{"formula": "reaction Zr(cyclo[CCHCHCHCH])(Cp)* → Zr(Cp)* + cyclo[CCHCHCHCH]* on Al-terminated D023-ZrAl3(110)", "xc": "r2SCAN+rVV10//rev-vdW-DF2", "remark": "this method puts whole depositions too far uphill; an adsorbate's ring lies on the surface, and has nearly left its metal", "ΔE of reaction with adsorbates at infinite separation [eV]": 0.25}
{"formula": "Si-site vacancy in the interface region of SiO2 on a 4H-SiC(11-20) substrate", "case": "6.8 Å into the 4H-SiC from interface 1, at a site bonded to 4 C, Fermi level at the VBM of 4H-SiC, against Si", "xc": "r²SCAN", "remark": "one site in one model; not checked against measurements", "defect formation energy in charge state -1 [eV]": 8.52, "defect formation energy in charge state -2 [eV]": 10.63, "defect formation energy in charge state -3 [eV]": 13.13, "defect formation energy in charge state -4 [eV]": 16.07}
{"formula": "single Fe adatom on clean NiAl(110)", "xc": "r2SCAN+rVV10", "shortest interatomic distance to Ni at the top of the lowest hopping barrier [Å]": 2.21, "height h at the TS of the most favorable hop, above the top atom of the clean surface [Å]": 1.73, "net atomic charge from Bader analysis at the saddle of the easiest hop [e]": -0.06, "abs(ms) of the adatom from Hirshfeld partitioning, saddle point of the lowest-barrier hop [μ_B]": 3.27}
{"formula": "monoclinic hafnium oxide", "sg": "P2_1/c", "case": "interstitial Cu atom (Cu_i), charge +1, no free-carrier scattering, 1e20 defects/cm³", "xc": "PBEsol (partly with r2SCAN force constants) + T-matrix and Boltzmann transport", "remark": "the same calculation in r2SCAN missed its lab check on dopants that give free carriers; the defect's scattering is probably a little low; the host's anharmonic force constants fit less well than usual", "mean phonon-defect scattering rate τ⁻¹ at a frequency of 1.5 THz [ns⁻¹]": 36, "mean phonon-defect scattering rate τ⁻¹ at a frequency of 2 THz [ns⁻¹]": 9.2, "mean phonon-defect scattering rate τ⁻¹ at a frequency of 3 THz [ns⁻¹]": 27, "mean phonon-defect scattering rate τ⁻¹ at a frequency of 4 THz [ns⁻¹]": 47, "mean phonon-defect scattering rate τ⁻¹ at a frequency of 6 THz [ns⁻¹]": 75, "mean phonon-defect scattering rate τ⁻¹ at a frequency of 8 THz [ns⁻¹]": 66}
{"formula": "ordered Mg0.25Zn0.75Se", "sg": "P-43m", "case": "F dopant on a Se site (F_Se), an ordered alloy", "xc": "HSE", "remark": "the host's gap may be too narrow; this method missed its lab check", "transition level ε(+1/-1) measured from the VBM [eV]": 2.31, "transition level ε(+1/-1) measured down from the CBM [eV]": 0.33}
{"formula": "diamond(111), with one H on each top C atom, after replacing 18.3 H per nm² by F", "case": "reaction H(surface) + 1/2 F2(g) → F(surface) + 1/2 H2(g), 0.88 nm² cell", "xc": "r2SCAN+rVV10", "remark": "this method missed its lab check on metals", "mean differential reaction energy over the range from zero to this coverage [eV]": -1.71}
{"formula": "o-ZrO2 (Pca2₁, polar)", "case": "clamped to the polar phase's (101) plane at +3% biaxial strain, in its own lowest orientation", "xc": "HSE06 on r2SCAN+rVV10 geometries", "remark": "not checked against measurements", "calculated energy gap [eV]": 5.42}
{"formula": "H-covered Ge(001)-2×1, with its top layer of Si", "case": "those unreacted Si-H bonds that were held in place (14 per cell) around the step H* + H* → H2(g) (with both atoms from the first of two neighbouring top atoms that aren't dimerised (SiH-H and SiH-H); each site atom also has an outer H), 2.6 nm² cell", "xc": "finite-field PBEsol", "remark": "not checked against measurements; the product may have lower forms; each bond is taken as a local mode", "total stretching-mode intensity IIR after the reaction step (surface-normal field) [km/mol]": 206}
{"formula": "reaction Ta(N(CH3)2)2* → Ta(N(CH3)2)* + N(CH3)2* on Al-terminated Al3Ta(110) precovered with 17.2 Al per nm²", "case": "1.4 nm² cell", "xc": "RPBE//rev-vdW-DF2", "remark": "the surface itself rearranges; an adsorbed state may be short-lived; a lower path, on which other bonds change too, may exist", "reverse activation barrier from the separately adsorbed products [eV]": 1.00}
{"formula": "amorphous InGaZnO_x (In/Ga/Zn molar ratio 1/3/6)", "case": "O atom (of a hydroxyl; neighbours Ga at 1.93 Å (which has 4 O), Ga at 1.98 Å (4 O); H at 0.975 Å; 0.98 Å from the defect) at interstitial H (charge +1; as a hydroxyl; nearest metals Ga at 2.4 Å, Ga at 2.5 Å, Zn at 2.8 Å, In at 3.4 Å and Zn at 3.5 Å)", "xc": "LAK ΔSCF on r2SCAN geometries", "remark": "a learned potential made the glass; without the cell's charged background, about 0.2 eV higher per unit of positive charge", "O 1s chemical shift in binding energy, referenced to the average of all O sites in the defect-free film [eV]": 2.71}
{"formula": "In-Ga-O in the amorphous phase (In:Ga at. ratio 1:1)", "case": "O atom (bonded to 2 In and 1 Ga; 3.18 Å from the defect) at an O vacancy (charge +2; the missing O was bonded to 1 In and 2 Ga; nearest metals Ga at 1.8 Å, Ga at 2.3 Å, In at 2.5 Å, In at 3.1 Å and In at 3.4 Å)", "xc": "r²SCAN", "remark": "not checked against measurements; a learned potential made the glass; without the cell's charged background, about 0.2 eV higher per unit of positive charge; with the core hole its sign may differ", "O 1s XPS binding energy shift (initial-state approximation) referenced to the mean of all O sites in the defect-free film [eV]": -0.43, "initial-state O 1s core-level binding energy shift relative to the same atom in the defect-free structure [eV]": -0.14}
{"formula": "SiH2 adsorbed on Ni-terminated δ-Ni2Si(100) (axes b < a < c) precovered with 2.9 PF3 per nm²", "case": "1.05 nm² cell", "xc": "rev-vdW-DF2", "remark": "this method missed its lab check on clean surfaces; the layer rearranges into a higher form than its reference, and a lower one may exist", "formation energy referenced to gas-phase SiH4 and H2 [eV]": -1.03, "shift in adsorption energy vs. the clean surface (positive if weaker) [eV]": 0.20}
{"formula": "subsurface interstitial N under the Mo(100) surface", "case": "1.3 N atoms/nm², most stable site up to 2.15 Å deep", "xc": "BEEF-vdW on rescaled rev-vdW-DF2 geometries", "remark": "the same calculation in rev-vdW-DF2 missed its lab check on pure metals; run without spin, though it may be magnetic", "solution energy of nitrogen with respect to gaseous NH3 less 3/2 H2 (exothermic negative) [eV]": 0.77}
{"formula": "amorphous InGaZnO_x (In/Ga/Zn molar ratio 1/3/2)", "case": "O atom (bonded to 2 Ga and 2 Zn at 1.86 to 2.18 Å), defect-free, quenched sample 6", "xc": "LAK on r2SCAN geometries", "remark": "such values missed their lab check; a learned potential made the glass", "¹⁷O quadrupole coupling constant (C_Q) [MHz]": -2.70}
{"formula": "Q³ α-cristobalite SiO2(101) surface (4.9 SiOH nm⁻²)", "case": "band of the antisymmetric deformation of CH3 bonded to Si (6 modes per cell) at the reacting site after the step Hf-O-H* + SiMe3(NMe2) → Hf-O-SiMe3* + HNMe2 (earlier: HfCl4 binds at O-H and loses Cl as HCl, then H2O replaces the grafted group's Cl with OH, releasing HCl (three times)), 1.6 nm² cell", "xc": "rev-vdW-DF2", "remark": "not checked against measurements; another conformer than in r2SCAN+rVV10; the product may have lower forms", "surface-normal component of the infrared intensity per cell [km/mol]": 3.3}
{"formula": "amorphous TiSi2O6", "case": "reaction Si-O + H2O → Si-OH + H-O of one molecule with one Si-O bond, lowest found in a search over such bonds", "xc": "PBE0-D3(BJ) on r2SCAN+rVV10 geometries", "remark": "barely checked against measurements; a learned potential made the glass; probably about 0.2 eV too low, to judge by coupled cluster on molecules; the search is unsure in glasses with a metal; the attacked bond doesn't fully break", "relative TS energy ΔETS (w.r.t. the gas-phase reactant and guest-free glass) [eV]": -0.02}
{"formula": "amorphous ZrO2 on amorphous Al2O3", "case": "O atom (bonded to 3 Al at 1.73 to 1.82 Å; 4.3 Å from the defect's centre; 3.0 Å into the amorphous Al2O3 from the interface) at an O vacancy (charge +1; spin moment 1 μB; 0.5 Å into the amorphous Al2O3 from the interface) in a stack", "xc": "r2SCAN ΔSCF on HSE06 geometries", "remark": "atoms' shifts narrowly missed their lab check; one small model of the interface; the mean of any spin-split line; includes this model's interface dipole", "oxygen 1s binding energy minus its average over the interior of the amorphous ZrO2 lacking the defect [eV]": 0.60}
{"formula": "aqueous MoO2(OH)-OMoO2OH + H2SO4 reaction (Mo–O cleavage, MoO3 cluster model)", "case": "3 further explicit waters, etchant at 1 mol/L, its parts already together, a path on which the metal first binds the new group", "xc": "r2SCAN-D4/SMD//B3LYP-D4", "remark": "this method missed its lab check; includes the metal's uptake of water; the metal may hold too few waters; forms with a further bridge, which can be much lower, were left out", "ΔGPC relative to isolated reactants (T = 25 °C) [kJ mol⁻¹]": 17.4}
{"formula": "hydroxylated (0001) slab of wurtzite ZnO (bridging OH: 5.6 nm⁻²)", "case": "C atom (in C3H10NOSn; bonded to 3 H and Sn) of the adsorbed product of the step O-SnMe(NMe2)2* + H2O → O-SnMe(NMe2)(OH)* + HNMe2 (earlier: SnMe(NMe2)3 binds at O-H and loses NMe2 as HNMe2), coverage 0.92 per nm²", "xc": "r2SCAN ΔSCF on r2SCAN+rVV10 geometries", "remark": "not checked against measurements; the slab has an unscreened polarization field; the product may have lower forms", "core-level C 1s binding-energy shift (relative to C bonded to 3 H and Sn in gaseous SnMe(NMe2)3) [eV]": -2.18, "initial-state part of the C 1s shift (relative to C bonded to 3 H and Sn in gaseous SnMe(NMe2)3) [eV]": -1.28, "final-state (screening) part of the C 1s shift (relative to C bonded to 3 H and Sn in gaseous SnMe(NMe2)3) [eV]": -0.90}
{"formula": "otherwise bare GaP(110) slab with adsorbed InMe3", "case": "coverage 0.80 per nm², reacted: split into InC2H6 (on P) and CH3 (on Ga), 1 In-C bond opened", "xc": "HSE06-D3//r2SCAN+rVV10", "remark": "the same calculation in r2SCAN+rVV10 missed its lab check; other products may be lower", "energy change on reactive adsorption of the gas-phase molecule (negative if exothermic) [eV]": -2.16}
{"formula": "Cr at the Σ5 (310)[001] symmetric tilt grain boundary in fcc Rh", "case": "one solute atom per 0.91 nm²", "xc": "r²SCAN", "remark": "not checked against measurements", "FS segregation energy with the solute in its most stable site on either fracture surface, substitutional site in bulk Rh as zero (negative = bound) [eV]": -0.26}
{"formula": "isolated Bi adatom at the B-type step (triangular microfacet) on Zn(0001)", "xc": "r2SCAN+rVV10", "remark": "the adatom is metastable, as it's lower once it enters or rearranges the surface", "shortest distance to an Zn atom at the bottom of the step [Å]": 2.73, "net Bader charge at the bottom of the step [e]": -0.12, "absolute value of the Hirshfeld magnetic moment at the step's foot [μ_B]": 0.00}
{"formula": "Mn_6 on single-layer MoSe2", "case": "lowest form found, unreacted with the surface", "xc": "r2SCAN+rVV10", "remark": "this method missed its lab check; rests on an intact structure that is metastable against reacting with the surface; the program warned about an electronic state; its magnetic state differs between methods", "adatom detachment energy (one atom, final state an isolated adatom) [eV]": 1.32}
{"formula": "cubic yttrium oxide", "sg": "Ia-3", "case": "F dopant on an O site neighboring a Hf dopant on an Y site (F_O–Hf_Y), in its lowest form at each charge", "xc": "r²SCAN", "remark": "not checked against measurements", "minimum principal component of the elastic dipole tensor for q = 0 (positive = expansive) [eV]": -4.7, "middle principal value of the elastic dipole tensor Pij at q = 0 (positive = expands the crystal) [eV]": -1.6, "maximum eigenvalue of the elastic dipole tensor Pij for q = 0 (positive = expansive) [eV]": -1.0}